Computed values

| crystal | symmetry | system | method | average C–Mo bond length over 2 bonds to the defect C [Å] |
|---|---|---|---|---|
| molybdenite (molybdenum(IV) sulfide) | P6₃/mmc | Ti atom occupying a Mo lattice site neighboring a C atom occupying a S lattice site, 2H polytype, at the measured lattice, charge -1, Cs symmetry | RPBE | 2.010 |